With PBEsol, we obtain for Hf2RuN3 (hafnium ruthenium nitride) in Immm a lowest optical phonon at the zone centre (negative if imaginary) of -105.3 cm⁻¹.

Calculations on the Sc-Au-Ag compound ScAuAg2 in I4/mmm with rSCAN yield a volume of 18 Å³/atom.

With r2SCAN, we obtain for the Rh-Pt-Al compound RhPtAl2 in P4/mmm a transverse speed of sound in a polycrystal of 2.922 km/s and an elastic Debye temperature of 405.7 K.

Calculations on SbSe2S3F in P1 with rVV10 yield a lowest optical phonon at the zone centre (negative if imaginary) of 32.89 cm⁻¹.

Calculations on CaCuPtSi2 (calcium copper platinum silicide) in I-4m2 with HSE06 yield a density of states within about 0.2 eV of the Fermi level of 0.349 states/eV per atom, a shear modulus (Hill average) of 53.52 GPa, a Young's modulus (Hill average) of 138.9 GPa, an elastic constant C11 of 191.1 GPa, an elastic constant C12 of 52.02 GPa and an elastic constant C13 of 86.91 GPa.

Calculations on FeTeSe in Pmn21 with PBEsol+DMFT yield a largest lasting moment of a d shell in the paramagnet of 0.076 μB and a largest instantaneous moment of a d shell of 1.550 μB.

With PBEsol+DMFT, we obtain for gamma′-trinickel aluminide (+1.6% biaxial strain in (001), no Poisson relaxation) a largest lasting moment of a d shell in the paramagnet of 0.162 μB, a largest instantaneous moment of a d shell of 1.007 μB and a mass enhancement of the quasiparticles of 1.711.

With HSE06, we obtain for AgHg2BSe4 in I-4 a calculated smallest direct gap of 0.657 eV.